1. Ga5AlN6 (Pmm2), neutral O in an interstitial position (O(i)), 48-atom host supercell, chemical potentials taken from the elemental phases: HSE06 formation energy 1.9 eV
2. Ti2AlO5 (Cmcm): r2SCAN DOS near EF (about ±0.4 eV) 0.402 states/eV per atom
3. Pt2B (P6_3/mmc), Te at the B position (TeB), 1 out of 8: PBEsol DOS near EF (about ±0.4 eV) 0.466 states/eV per atom
4. BiSb5SeTe8 (Cm), 2D slab, number of layers: 1: HSE06+D3 computed direct gap Eg,dir 1.198 eV
5. Ta2Nb4C3 (Cm): r2SCAN DOS near EF (about ±0.4 eV) 0.356 states/eV per atom
6. NaCaP (F-43m), (110) surface, 19.0 Å film: TASK ionization potential 3.7 eV
7. IrPt3Ge4 (Pm), neutral Ge vacancy (next to 2 Ge, 1 Ir and 5 Pt), 32-atom cell, from the pure elements: PBEsol formation energy 2.0 eV
8. La2AuGe (Fm-3m): PBEsol formation energy from the elements -0.7 eV per atom
9. AuCd-type MoPt(110) slab, d_slab = 4.6 Å: rMS-RPBEl DOS near EF (about ±0.2 eV) 0.982 states/eV per atom
10. HfZr5N6 (P-6m2), neutral missing Hf atom (VHf), 48-site supercell: PBEsol DOS near EF (about ±0.4 eV) 0.265 states/eV per atom
11. ordered In0.25Ga0.75 (P4mm), Ge at the In position (GeIn), 1 out of 8: PBEsol DOS near EF (about ±0.4 eV) 0.396 states/eV per atom
12. LaIrGe2 (Cmcm): GAM DOS near EF (about ±0.2 eV) 0.590 states/eV per atom